At the DD-PBE0 on HSE06 geometries level, the Zr_Al–O_N pair in wurtzite AlN in P6₃mc, #186 (charge -1, spin 1/2, about Cs symmetry, nucleus: Al with 3 N at 1.93 to 1.96 Å, 2.7 Å from the atom with the most spin) shows a ²⁷Al quadrupolar coupling constant of -10.7 MHz and a ∫(ρ↑ − ρ↓) dV over the atom's Voronoi cell of 0.091 electrons.